r²SCAN predicts that KTl₃(SeO₃)₂ [C2/m] has a formation enthalpy of -1.08 eV atom⁻¹.
r²SCAN predicts that ScRu₂Si₂ [I4/mmm] has a formation enthalpy of -0.85 eV atom⁻¹.
r2SCAN+rVV10 gives C20H28Cd3N2O20 [P-1] a formation enthalpy of -0.74 eV atom⁻¹.
r²SCAN predicts that YPt4Zn8 [I4/mmm] has a formation enthalpy of -0.57 eV atom⁻¹.
r²SCAN predicts that Pd₅In₂Al [Pbam] has a formation enthalpy of -0.67 eV atom⁻¹.
r²SCAN predicts that BaAu12 [I4/mmm] has a formation enthalpy of -0.22 eV atom⁻¹.
r2SCAN+rVV10 gives MnAu₃Te₄ [P4̄3m] a formation enthalpy of -0.11 eV atom⁻¹.
r²SCAN gives Ba₂CuOsO₆ [I4/mmm] a formation enthalpy of -1.95 eV atom⁻¹.
r2SCAN+rVV10 predicts that Na2Pb3ThSe6 [C2/m] has a formation enthalpy of -1.20 eV atom⁻¹.
r²SCAN predicts that K₄OsO₄ [C2/m] has a formation enthalpy of -1.46 eV atom⁻¹.
r²SCAN predicts that La2PtAl6Ge4 [R-3m] has a formation enthalpy of -0.69 eV atom⁻¹.
r²SCAN gives Sr₃Pd₂Au₂Ge₄ [Immm] a formation enthalpy of -0.67 eV atom⁻¹.
r²SCAN predicts that Gd₂Ni₂Cu [Immm] has a formation enthalpy of -0.29 eV atom⁻¹.
r²SCAN predicts that MgZn3Al3 [P63/m] has a formation enthalpy of 0.04 eV atom⁻¹.
r²SCAN gives CaYRh₂ [P4/mmm] a formation enthalpy of -0.63 eV atom⁻¹.
r2SCAN+rVV10 gives BaIn2Bi [Cmcm] a formation enthalpy of -0.58 eV atom⁻¹.
r²SCAN gives K₃Sc₃TcO₈ [R3̄m] a formation enthalpy of -2.79 eV atom⁻¹.
r2SCAN+U predicts that CrPaTaO₆ [C2/c] has a formation enthalpy of -3.06 eV atom⁻¹.
r²SCAN gives AgPtO₂ [P2/m] a formation enthalpy of -0.46 eV atom⁻¹.
r²SCAN predicts that CoIr₂ [Cmcm] has a formation enthalpy of 0.03 eV atom⁻¹.
r²SCAN predicts that TiMoIr₆ [P4/mmm] has a formation enthalpy of -0.58 eV atom⁻¹.
r²SCAN predicts that LaNiCu₄ [P6̄m2] has a formation enthalpy of -0.17 eV atom⁻¹. Measurements on LaNiCu4 (P6/mmm) find a formation enthalpy of -93.3 kJ/mol (298 K).
r2SCAN+rVV10 predicts that C₈H₁₁Cl₃CuN₄O₃ [P1̄] has a formation enthalpy of -0.43 eV atom⁻¹.
r²SCAN predicts that Y₄HfIn₅ [P4/mmm] has a formation enthalpy of -0.49 eV atom⁻¹.
r²SCAN predicts that Ag₄PbP₁₀ [R3m] has a formation enthalpy of -0.07 eV atom⁻¹.
r2SCAN+rVV10 predicts that RbAg2SbCl6 [R3] has a formation enthalpy of -1.14 eV atom⁻¹.
r²SCAN predicts that HfPt6Zn [P4/mmm] has a formation enthalpy of -0.80 eV atom⁻¹.
r2SCAN+U predicts that LaNiF7 [P21/c] has a formation enthalpy of -2.86 eV atom⁻¹.
r2SCAN+rVV10 gives La₂MgNiBi [P4/mmm] a formation enthalpy of -0.57 eV atom⁻¹.
r2SCAN+rVV10 gives C₁₅H₁₄F₂O₃S [P1̄] a formation enthalpy of -0.31 eV atom⁻¹.
r²SCAN gives Pd₃Au₃In₂ [Pmmm] a formation enthalpy of -0.39 eV atom⁻¹.
r2SCAN+rVV10 predicts that ordered Rb₀.₅Na₀.₅CdSb [P3̄m1] has a formation enthalpy of -0.45 eV atom⁻¹.